First-principles data

According to WC, La2GaAlO6 [R-3] has an electron effective mass of 1.86 m_0. At the DFT (PBEsol) level, Ba2CaTi3O9 [#35] shows an electron effective mass of 0.60 m_0. According to GFN1-xTB (tight binding), GeSi5 [#156] (-2% (0001) biaxial strain) (remark: doubtful: the gap is so narrow that the bands may be inverted) has an electron effective mass of 0.47 m_0. At the DFT (PBEsol) level, NaLiO2 [P63/mmc] shows an electron effective mass of 1.31 m_0. According to r2SCAN meta-GGA, Ba3ZrHf2O9 [P-3m1] has an electron effective mass of 0.51 m_0. According to optB88-vdW, InGaSe2 [#156] (-0.75% (0001) biaxial strain) has an electron effective mass of 0.10 m_0. At the PBE+D3(BJ) level, HfZrS2Se2 [#156] (+2.4% (0001) biaxial strain) shows an electron effective mass of 0.63 m_0. According to r2SCAN meta-GGA, Zn7S6Se [#44] (-1.5% biaxial strain in (001), no Poisson relaxation) has an electron effective mass of 0.19 m_0. At the rev-vdW-DF2 level, SnGe4STe4 [#160] shows an electron effective mass of 0.28 m_0. According to r2SCAN meta-GGA, Zn2As2O7 [#12] has an electron effective mass of 0.31 m_0. According to r2SCAN meta-GGA, Ba2ZrTiO6 [P4/mmm] (at 4 GPa) has an electron effective mass of 0.65 m_0. According to DFT (PBE), Hf3GeO8 [#215] (-1% (111) biaxial strain) has an electron effective mass of 1.42 m_0. According to r2SCAN meta-GGA, Lu2Se3 [#167] (in the Lu2S3 lattice) has an electron effective mass of 0.62 m_0. At the PBE+D3(BJ) level, In4Se3S [#156] shows an electron effective mass of 0.08 m_0. According to DFT (PBE), HfSiC2 [#186] has an electron effective mass of 0.31 m_0. At the revPBE+D3(BJ) level, Li2CaMgP2O8 [#147] shows an electron effective mass of 0.51 m_0.